First-principles data

Task: estimate the mBEEF result for the La3IrSn3Ge2 (10-10) surface (P-62m, #189) (6.6 Å thick layer).
Answer: density of states N(E) averaged over approximately EF ± 0.2 eV 0.551 states/eV per atom

Q: What does r2SCAN give for tin on the antimony site in ordered AlAs0.75Sb0.25 (I-42m, #121) (1 in every 4 substituted) (remark: doubtful)?
A: The total magnetic moment per cell is 0.332 μ_B and the maximum local spin moment is 0.093 μ_B.

Q: What does HSE06 give for CaPb3Mo2O10 (Pmm2, #25)?
A: The median energy of optical excitations is 7.517 eV.

Task: estimate the PBEsol+U result for cobalt on the niobium site (3-fold site) in hexagonal perovskite Ba5Nb4O15 (1 in every 4 substituted).
Answer: total magnetic moment per cell 3.998 μ_B and maximum local spin moment 2.785 μ_B

Task: estimate the PBEsol result for Ni substituting for Zn in Zr4ZnN3 (P63/mmc) (1 in 6).
Answer: energy of substitution 0.7 eV

Task: estimate the PBEsol result for a neutral Cr-on-Fe antisite in FeCr2O4 (Cmcm) (42-atom cell).
Answer: density of states N(E) averaged over approximately EF ± 0.4 eV 0.406 states/eV per atom, spin polarization near the Fermi level -25.34 %, total magnetic moment per cell 0.156 μ_B and maximum local spin moment 3.355 μ_B

Q: What does HSE06 give for HfZrNbN2 (R3m, #160)?
A: The compression modulus is 246 GPa.

Task: estimate the PET-MAD-S 1.6 (machine-learned potential) result for lanthanum on the yttrium site in YRh3Cu2 (P6/mmm, #191) (1 in every 6 substituted).
Answer: energy of substitution -0.3 eV